[rev-vdW-DF2] the reaction MoF6* + Si* → MoF5* + SiF* on Si-terminated Mo3Si(110) precovered with 8.9 Si per nm², 1.35 nm² cell (remark: the barrier may be far too high, as the path may not begin at the reactant's lowest pose; the barrier may be too low, as DFT didn't follow the whole path; DFT didn't follow the whole path): Mo-F distance in the transition state (breaking bond) = 1.98 Å, F-Si distance in the transition state (forming bond) = 2.23 Å, magnitude of the transition state's imaginary frequency (rigid slab) = 119 cm-1, net Bader charge on the adsorbate in the transition state = -0.43 e, zero-point correction to the forward barrier = -0.01 eV
[rev-vdW-DF2] MoO₂F₂* → MoO₂F* + F* on Mo(110) precovered with 10.7 O/nm², 1.12 nm² surface supercell (remark: the layer has a lower arrangement that the search missed; the layer rearranges into a higher form than its reference, and a lower one may exist): Mo-F distance in the transition state (breaking bond) = 2.00 Å, magnitude of the transition state's imaginary frequency (rigid slab) = 103 cm-1, net Bader charge on the adsorbate in the transition state = -1.61 e, zero-point correction to the forward barrier = -0.01 eV